First-principles data

compound & space group & theory & atomic volume [Å^3/atom] \\
\hline
tetragonal LiTiPtGa & I-4m2, no. 119 & HSE & 14 \\
monoclinic Rb4Al2O5 & P21/c, no. 14 & r²SCAN & 18 \\
monoclinic WMoO6 & C2, no. 5 & r2SCAN+U & 14 \\
tetragonal Ir2Al3 & P-4c2, no. 116 & r²SCAN & 15 \\
rhombohedral YBiAl2O6 & R3, no. 146 & r²SCAN & 11 \\
In2Ga2TeSe3Cl4 & P1 & HSE & 32 \\
trigonal Nb6MoB8C3 & P-3m1, no. 164 & r²SCAN & 10 \\
orthorhombic Al6Sb4Te3 & Imm2, no. 44 & r2SCAN+rVV10 & 30 \\
WTe5 & Cmcm & vdW-DF-cx & 30 \\
hexagonal ScMg3Al4B16 & P6/mmm, no. 191 & r²SCAN & 9 \\
Sr3LaCuMn2O9 & Cm & r2SCAN+U & 13 \\
Nd14Cu2P6S7 & R-3m & r²SCAN & 24 \\